Simulation summary

## monoclinic RhAsP (P2₁/c, No. 14)
r²SCAN shifted to the HSE06 gap results
refractive index at 589 nm (along b): 4.68
refractive index at 589 nm (at 17° from a): 4.60
refractive index at 589 nm (at 40° from c): 5.38